- bare Mo(110) surface, band of the symmetric Mo-C stretch of CH2 bonded to two Mo and O (mixed with the skeletal bend at O bonded to C and two Mo; skeletal bend at Mo bonded to C and 10 Mo; one mode per cell) at the reacting site after the step OMe* → H2C=O* + H* (earlier: OMe is adsorbed alone), in-plane cell area of 1.1 nm²: rev-vdW-DF2 (remark: not checked against measurements; the product may have lower forms) IR intensity per cell with the field normal to the surface 0.0 km/mol
- Ge(111), with one H on each top Ge atom, etch step (*Ge)SiH2Cl + H(g) → *Ge• + SiH3Cl(g) (H• breaking the last Si-Ge back bond, from the Si side), 1.25 nm² cell: HSE06-D3(BJ)//r2SCAN+rVV10 with a ωB97M-V cluster correction (remark: not checked against measurements) reactant adsorption energy before reaction (negative means binding) 0.03 eV, net reaction energy including product desorption, relative to the separated reactants -1.07 eV, ΔE<sub>rxn</sub> (separated reactants → adsorbed products, before desorption) -1.41 eV, product desorption energy 0.34 eV
- Ge<sub>4</sub>Se<sub>3</sub>S (space group #2), Mo in an interstitial position, ordered phase of the alloy, optimal growth conditions for incorporation, Mo chemical potential -1.78 eV relative to its elemental reference: r2SCAN+rVV10 with HSE06 band edges (remark: a lower state may be missing; not checked against measurements) formation energy E<sub>f</sub> of the defect with charge +3 for a Fermi level at the top of the valence band 2.43 eV, formation energy E<sub>f</sub> of the defect with charge +2 for a Fermi level at the top of the valence band 2.89 eV, formation energy E<sub>f</sub> of the defect with charge +1 for a Fermi level at the top of the valence band 3.61 eV, formation energy E<sub>f</sub> of the defect with charge 0 for a Fermi level at the top of the valence band 4.08 eV, formation energy E<sub>f</sub> of the defect with charge -1 for a Fermi level at the top of the valence band 5.14 eV, formation energy E<sub>f</sub> of the defect with charge -2 for a Fermi level at the top of the valence band 6.14 eV
- In vacancy close to the In<sub>0.5</sub>Ga<sub>0.5</sub>As(110)/Al<sub>2</sub>O<sub>3</sub> interface, 2.6 Å toward the In<sub>0.5</sub>Ga<sub>0.5</sub>As interior from interface 2, at the lower (110) face of In<sub>0.5</sub>Ga<sub>0.5</sub>As against Al<sub>2</sub>O<sub>3</sub>, 4 As neighbour shell: HSE (remark: one site in one model; the defect moves or rebonds away from this site) net magnetic moment (spin only) in charge state +2 1 μB, smallest As-As interatomic distance across the vacant site (charge state +2) 2.47 angstrom, maximum on-site spin moment from Hirshfeld partitioning, on As, charge state +2 0.45 μB
- O vacancy near the interface of monoclinic ZrO<sub>2</sub> with its (001) face on amorphous SiO<sub>2</sub>, 4.6 Å from interface 2 in a-SiO<sub>2</sub>, coordinated by 2 Si: TASK (remark: one site in one model; not converged with the cell's size; the same calculation in HSE06 missed its lab check) spacing of the (q/q−1) and (q+1/q) charge transition levels, U_eff = ε(q/q−1) − ε(q+1/q), at q = +1 -2.55 eV
- AlCl3* → AlCl2* + Cl* on the Al-terminated Ni2Al3(10-11) surface: rev-vdW-DF2 (remark: this method missed its lab check) E<sub>TS</sub> − E<sub>IS</sub>, with the adsorbed reactant as initial state 0.48 eV, apparent activation barrier, referenced to the gas-phase reactant -2.08 eV
- α-cristobalite SiO<sub>2</sub>(101) surface with 4.9 single silanol groups per nm², band of the C-H stretch of CH bonded to two C and Ru (5 modes per cell) at the reacting site after the step O-H* + RuCpEt(CO)2 → O-Ru(C5H5)(CO)2* + C2H6, in-plane cell area of 1.6 nm²: rev-vdW-DF2 (remark: not checked against measurements; the product may have lower forms) IR intensity per cell with the field normal to the surface 6.9 km/mol
- reaction H<sub>2</sub>* → 2 H* on Al/Sc-terminated Al<sub>3</sub>Sc(111) precovered with 8.6 CH<sub>3</sub> per nm², in-plane cell area 1.16 nm²: r2SCAN+rVV10//rev-vdW-DF2 (remark: the same calculation in rev-vdW-DF2 missed its lab check on clean surfaces' barriers) E<sub>TS</sub> − E<sub>IS</sub>, with the adsorbed reactant as initial state 0.57 eV, E<sub>TS</sub> − E(separately adsorbed products) 1.12 eV, apparent activation barrier, referenced to the gas-phase reactant 0.51 eV
- CHOH on Rh(111) in the presence of preadsorbed Cp (1.9 × 10¹⁴ cm⁻²), in-plane cell area 1.57 nm²: RPBE//rev-vdW-DF2 (remark: the same calculation in rev-vdW-DF2 missed its lab check on clean surfaces) formation energy (gas-phase references: CH<sub>4</sub>, H<sub>2</sub>O, H<sub>2</sub>) 2.03 eV
- O vacancy in the interfacial region of orthorhombic Hf<sub>0.5</sub>Zr<sub>0.5</sub>O<sub>2</sub>(100) on amorphous Al<sub>2</sub>O<sub>3</sub>, 3.9 Å from interface 2 in a-Al<sub>2</sub>O<sub>3</sub>, coordinated by 3 Al: HSE (remark: one site in one model; a metastable level; not converged with the cell's size; this method missed its lab check; includes rebonding) vertical charge transition level (+1 → 0, at the charge-+1 geometry) above the valence band edge of orthorhombic Hf<sub>0.5</sub>Zr<sub>0.5</sub>O<sub>2</sub> 5.37 eV, lattice relaxation energy following the vertical +1 → 0 transition 1.92 eV, vertical charge transition level (0 → +1, at the charge-0 geometry) above the valence band edge of orthorhombic Hf<sub>0.5</sub>Zr<sub>0.5</sub>O<sub>2</sub> 1.59 eV, lattice relaxation energy following the vertical 0 → +1 transition 1.86 eV, mass-weighted atomic displacement on charge capture or emission, ΔQ (+1/0) 5.8 amu^½ Å
- HfZrO<sub>4</sub> (space group #7), W dopant on a Hf site, polar orthorhombic phase, Hf and Zr in alternate (001) planes, charge -1, spin 3/2, about C1 symmetry, nucleus: O with 1 Zr at 2.11 Å, 1 Hf at 2.12 Å and 1 W at 2.13 Å, 2.13 Å from the atom with the most spin: r2SCAN on HSE06 geometries site spin magnetisation (Voronoi-cell integration) 0.088 electrons
- HfO<sub>2</sub> on InGaZnO<sub>4</sub> (both amorphous), Ga atom (bonded to 4 O at 1.93 to 2.12 Å; 1.5 Å from the defect's centre; 1.8 Å into the amorphous InGaZnO4 from the interface) at an O vacancy (charge 0; 0.9 Å into the amorphous InGaZnO4 from the interface) in a stack: HSE (remark: one small model of the interface) Ga IAO charge (ground state) 0.65 e
- Al (space group #225), cleavage along a (111) plane doped with Ir at Al sites, Ir in the uncleaved crystal, Ir areal density 3.63 nm⁻², i.e. 1 per 4 primitive 2D cells, uncharged cell, interlayer spacing 2.30 Å at the cut: r²SCAN (remark: estimated from the stress that remains) elongation along the sheet normal -0.14 angstrom
- Pt at the coincidence-site-lattice (CSL) interface of Cu(111) and trigonal Ta<sub>2</sub>N(0001) with Ta termination, one impurity atom per 0.72 nm², near-coincidence match of 13:9 surface cells, in-plane rotation 13.9°, misfit accommodated by straining Ta<sub>2</sub>N -1.2% and -1.2%: r²SCAN (remark: this method missed its lab check; an idealized interface, with no sites tried inside the Ta2N; the conductor would break within itself first) Rice-Wang change in work of separation per solute atom, solute on the Ta<sub>2</sub>N fracture surface (negative if embrittling) -0.34 eV, ΔW<sub>sep</sub> (solute on the Ta<sub>2</sub>N fracture surface) -0.08 J m⁻²
- H loss from SiH<sub>4</sub>* to form SiH<sub>3</sub>* and H* on the Si-terminated (112) facet of tetragonal-phase WSi<sub>2</sub> already carrying 7.2 Si adatoms per nm², in-plane cell area 1.24 nm²: harmonic transition-state theory on rev-vdW-DF2 (remark: this method missed its lab check on clean surfaces' barriers; the surface itself rearranges; an adsorbed state may be short-lived) lg(k<sub>rev</sub>/s⁻¹) at 300 °C, site-normalised, unit coverages -0.8
- V_O + NH complex near the a-HfO<sub>2</sub>/a-In<sub>2</sub>O<sub>3</sub> interface, depth in a-HfO<sub>2</sub> = 2.0 Å, relative to interface 1: r²SCAN (remark: one site in one model; shallow levels aren't counted; the passivant doesn't stay bonded at the defect; the defect moves or rebonds away from this site; a nearby site is lower; a lower state of another sort isn't counted; includes a wider rearrangement of the stack; a more oxidized form may be more stable) stable charge state q at E<sub>F</sub> = E<sub>V</sub> (amorphous In<sub>2</sub>O<sub>3</sub>) 6 e
- Ca2Pt2Cd (space group Immm): LAK (remark: not checked against measurements) ballistic conductance per unit area across the (001) plane 0.360 ×10¹⁵ S/m², ballistic conductance per unit area across the (100) plane 0.563 ×10¹⁵ S/m², ballistic conductance per unit area across the (010) plane 0.537 ×10¹⁵ S/m², ballistic conductance per unit area across the (110) plane 0.569 ×10¹⁵ S/m², ballistic conductance per unit area across the (101) plane 0.559 ×10¹⁵ S/m², ballistic conductance per unit area across the (011) plane 0.500 ×10¹⁵ S/m²
- amorphous In-Zn mixed oxide with a molar In-to-Zn ratio of 5:1, O atom (neighbours In at 2.06 Å (which has 6 O), In at 2.07 Å (5 O), In at 2.13 Å (5 O)), melt-quench model no. 6, without defects, 1 eV smearing, energy calibration from the experimental ZnO peak position: r2SCAN with half a core hole (remark: such values missed their lab check; a learned potential made the glass) photon energy at which the O K-edge absorption cross section first reaches 0.25 Mb 531.20 eV, normalized first moment of the O K-edge XAS spectrum over 528–548 eV 538.38 eV, oxygen K-edge absorption peak energy (1st of 2 peaks) 533.8 eV, position of the 2nd of 2 oxygen K-edge absorption peaks 536.9 eV
- amorphous In-Ga-Zn oxide (In:Ga:Zn = 3:2:1), In atom (bonded to 5 O; 3.70 Å from the defect) at an O vacancy (charge 0; the missing O was bonded to 1 In, 1 Ga and 1 Zn; nearest metals Zn at 1.6 Å, Ga at 1.6 Å, In at 2.2 Å, Ga at 3.2 Å and Ga at 3.7 Å): LAK on r2SCAN geometries (remark: such values missed their lab check, which had only other elements; a learned potential made the glass) ¹¹⁵In quadrupolar coupling constant C_Q -112 MHz
- RuCp2 adsorbed on bare NiSi(010), in the setting Pnma, whose b is the shortest axis, intact molecule, surface coverage 0.89 nm^-2: vdW-DF2 (remark: not checked against measurements; partly dissociated, with a bond stretched by over 18%; the thin slab distorts; the surface is metastable, as it has a lower form) energy of adsorption, negative when adsorption is favorable -1.07 eV
- clean wz-ZnO(10-10) surface, ordered monolayer of the sulfonic acid C6H6O3S (R-SO3H → RSO3* + H*, R = phenyl, H* on a surface anion), 3.98 molecules/nm², 2 per cell: optB88-vdW on rev-vdW-DF2 geometries (remark: this kind of calculation missed its lab check; such changes were mostly too negative) surface-dipole contribution to the work function change on coating (vacuum-level step, no band bending) -0.80 eV
- HfSi2 (space group Cmcm): PBEsol on rescaled r2SCAN geometries Fermi-level density of states D(E<sub>F</sub>) of the bulk crystal 0.227 states/(eV atom)
- NH<sub>2</sub>/NH-terminated β-Si<sub>3</sub>N<sub>4</sub>(0001) (6.0 NH<sub>2</sub>/nm², 6.0 NH/nm²), etch step (*N)SiF3 + SF4(g) → *N(SF3) + SiF4(g) (SF4 breaking the last Si-N back bond; once the site has reacted with 2 HF; the site also has a dative bond), simulation cell of 1.50 nm²: HSE06-D3(BJ)//r2SCAN+rVV10 (remark: r2SCAN+rVV10 missed its lab check on barriers; a higher saddle may lie on the way; other bonds change too; the reference surface relaxed to a lower form; the saddle covers only a later part of the step) intrinsic activation barrier (referenced to the adsorbed reactants) 1.89 eV, saddle-point energy relative to the separated-reactant asymptote 1.42 eV
- Ti (space group #194), free-standing (0001) slab, 1.16 nm thick,, 5-layer slab at 300 K, current in the [11-20] direction: RPBE on rescaled r2SCAN geometries (remark: not checked against measurements; functionals differ widely on its moments) ballistic-limit G/W 8.64 G₀/nm, area-normalized ballistic conductance 0.571 ×10¹⁵ S/m², ballistic G/A as a fraction of the bulk value 0.921, fraction of bulk conductivity at the same constant scattering time 0.748, ballistic conductance fraction max(G↑, G↓)/(G↑ + G↓) 50 %
- [WOF(OH)<sub>3</sub>]⁻(aq), distorted trigonal bipyramidal, doublet: B3LYP-D4/C-PCM with no outer waters W-F distance 1.989 angstrom, d(W–O<sub>oxo</sub>) 1.733 angstrom, W–O(hydroxide) bond distance 1.976 angstrom
- periclase (MgO), Sc dopant on a Mg site neighboring a Ti dopant on a Mg site, charge +1, spin 1, about C2v symmetry, nucleus: Sc with 6 O at 2.10 to 2.13 Å, part of the defect, 2.88 Å from the atom with the most spin: r2SCAN on HSE06 geometries (remark: transition-metal guests' couplings missed their lab check) ⁴⁵Sc isotropic hfc constant -11.6 MHz, axial ⁴⁵Sc HFC parameter b (A<sub>∥</sub> = A<sub>iso</sub> + 2b) -3.51 MHz
- amorphous Ga-Zn mixed oxide with a molar Ga-to-Zn ratio of 1:2, Zn atom (bonded to 4 O; 3.54 Å from the defect) at interstitial H (charge -1; as H on metal; nearest metals Zn at 1.6 Å, Zn at 1.8 Å, Ga at 3.2 Å, Ga at 3.4 Å and Zn at 3.5 Å): LAK on r2SCAN geometries (remark: such values missed their lab check; a learned potential made the glass; usually not the lowest form at this charge; includes a lasting rearrangement of the glass) electric quadrupole interaction constant C_Q(⁶⁷Zn) 21.5 MHz
- BaZrO<sub>3</sub> (perovskite, 8 f.u.) with In-for-Zr substitution (×2) and O vacancy (×1), minimum-energy configuration among those tried, full stress relaxation, space group 25, pseudocubic axes a ≤ b ≤ c: r2SCAN+rVV10 (remark: this method missed its lab check; the cell is polar, so this may be a frozen ferroelectric's response; its symmetry isn't settled) soft TO mode frequency for E ∥ a 117 cm^-1, wavenumber of the soft transverse optical phonon polarised along b 20 cm^-1, soft-mode frequency along the c axis 101 cm^-1, relative contribution of the soft mode to the lattice dielectric constant along a 0.23, soft-mode fraction of the ionic dielectric constant along b 0.29, fractional soft-mode contribution to ε<sub>ion</sub> along c 0.37
- hydroxylated α-Al<sub>2</sub>O<sub>3</sub>(0001) (15.3 bridging OH/nm²), band of the bend of OH bonded to two Al and Ru (the higher in wavenumber of 2 such; one mode per cell) at the reacting site after the step Ru(dmbd)(CO)3 → Ru(dmbd)(CO)2* + CO (dmbd = 2,3-dimethylbutadiene), in-plane cell area of 1.4 nm²: GGA-PBEsol (remark: not checked against measurements; the product may have lower forms) IR intensity per cell with the field normal to the surface 36 km/mol
- tetragonal SrTiO<sub>3</sub> (space group #140), Ni dopant on a Ti site, charge -1, spin 1/2, about C1 symmetry, nucleus: Ni with 6 O at 1.90 to 2.06 Å, part of the defect and with the most spin: DD-PBE0 on HSE06 geometries (remark: transition-metal guests' couplings missed their lab check; much of the isotropic part may be the PAW potential's error; some of the distortion may be the host's own; the orbital term is left out, and may be large) isotropic ⁶¹Ni hyperfine interaction 49.9 MHz
- bare rutile TiO2(110), surface O atom (bonded to H and 2 Ti; level with the adsorbate-free surface's top heavy atom) beside the adsorbed product of the step H2 → H* + H* (H2 dissociates at a bond to H), coverage 0.87 per nm²: HSE06 ΔSCF on r2SCAN+rVV10 geometries (remark: the product may have lower forms) O 1s core-level binding energy (CLBE, from the surface's pre-adsorption vacuum level, aligned to one measured peak) 537.32 eV, O 1s binding energy shift relative to the substrate peak 1.17 eV
- InGaZnO<sub>4</sub> in the amorphous phase, O atom (bonded to 1 In, 1 Ga and 2 Zn; 3.96 Å from the defect) at an O vacancy with one H 2.3 Å away (charge -1; as H on metal; the missing O was bonded to 3 In and 1 Ga; the metals nearest to the vacant site are In at 1.9 Å, In at 1.9 Å, Ga at 2.1 Å, In at 2.6 Å and Ga at 3.6 Å): r²SCAN (remark: such values missed their lab check; a learned potential made the glass; it may ionize in a larger cell; metals trap two of the electrons, and in HSE06 such forms are almost never as stable as charge +1; the sign means little, as η is near 1) nuclear quadrupole coupling constant C_Q of ¹⁷O -2.65 MHz, η<sub>Q</sub> 0.91